| formula | space group | case | theory | remark | result |
|---|---|---|---|---|---|
| Co2Mo2W | #107 | - | DFT (PBEsol) | - | transverse elastic wave velocity in the polycrystal 2.930 km/s; Debye temperature (elastic) 411.0 K |
| TaNbMoMn | F-43m | (110) surface, 11.0 Å film | DFT (PBEsol) | - | work function φ 4.64 eV |
| RbGeSbBr6 | P312 | neutral F interstitial, 27-atom cell, from the pure elements | SevenNet-l3i5 (machine-learned potential) | - | E_form -1.08 eV |
| Ga4HgAs4Se | #160 | S_Se, 1/4 substitution | PET-OMat-S (machine-learned potential) | - | ΔE_sub -0.10 eV |
| Nb4GeSe8 (001) | #216 | 5.2 Å thick layer | HSE12 | - | calculated E_gap 0.40 eV |
| ordered PbS0.4Te0.6 | #166 | - | r2SCAN-L | - | calculated largest eigenvalue gap in the neighborhood of the Fermi level 0.899 eV; calculated E_LUMO − E_HOMO 0.899 eV |
| Bi2Sb2S3Te3 | P2/m | sheet, 2 layers | rVV10 | doubtful: the gap is so narrow that the bands may be inverted | electron effective mass 0.13 m0 |
| BiZnSrH (11-20) | #156 | 9.0 Å thick layer | HSE12 | - | calculated E_gap 2.15 eV |
| ordered BaSn0.5Ge0.5O3 | #4 | - | DFT-LDA | doubtful: it includes the strain energy of another functional's geometry | formation energy per atom -2.56 eV atom⁻¹ |
| Cd3O2Cl2 (001) | #14 | 11.9 Å thick layer | DFT (PBEsol) | - | surface energy γ 0.60 J/m² |
| Ir2RhS8 | P-1 | - | r2SCAN meta-GGA | - | mass per unit volume 6.717 g/cm3; mean nearest-neighbour (NN) spacing 2.215 Å; lattice constant a 5.682 Å; cell parameter along the b axis 5.686 Å; lattice parameter c 5.693 Å; average distance from Ir to its 6 nearest neighbors 2.371 Å |
| Mo3VB4 | #6 | - | PET-OMat-S (machine-learned potential) | - | average volume per atom 10.1 Å³/atom |
| MgYPt4Al2 | R-3m | - | DFT (PBEsol) | - | lowest optical-branch frequency at the BZ center (negative for an imaginary mode) 65.33 1/cm |
| CsRb3Au4 | R-3m | (11-20) surface, 11.5 Å film | AM05 | doubtful: it includes the strain energy of another functional's geometry | surface energy γ 0.23 J/m² |
| Sr5Si4 | C2/m | (010) surface, 4.8 Å film | MACE-MPA-0 (machine-learned potential) | - | surface energy γ 0.55 J/m² |
| SnGe2 | Imma | (110) surface, 4.0 Å film, hydrogen-capped | vdW-DF3-opt2 | - | conduction band minimum below the vacuum level 3.05 eV |
| CuCo3Pt2Ti2 | #6 | - | DFT (PBEsol) | - | average volume per atom 12.7 Å³/atom |
| TiNiSi4 | C2/m | neutral B interstitial, 36-atom cell | r2SCAN meta-GGA | - | electronic density of states near the Fermi level (within about 0.4 eV) 0.288 states/eV per atom |
| purple plague (Al2Au) | - | - | WC | - | electronic density of states near the Fermi level (within about 0.4 eV) 0.300 states/eV per atom |
| Si4Ge3Sn | Cmm2 | neutral Si vacancy (next to 2 Ge and 2 Si), 32-atom cell, from the pure elements | HSE06 hybrid DFT | doubtful: it includes the strain energy of another functional's geometry | E_form 3.03 eV |
| cassiterite (SnO2) | - | Te_Sn, 1/8 substitution | TM | doubtful: it includes the strain energy of another functional's geometry | ΔE_sub 2.92 eV |
| GaAl2P3 | P31m | (10-10) surface, 5.8 Å film | DFT (PBEsol) | - | surface energy γ 0.90 J/m² |
| Cr2W (001) | #139 | 13.2 Å thick layer | DFT (PBEsol) | - | surface energy γ 3.78 J/m² |
| ordered Ge0.75Si0.25 | #160 | In_Ge (site 4 of 12), 1/36 substitution | HSE06 hybrid DFT | - | calculated E_LUMO − E_HOMO 0.000 eV |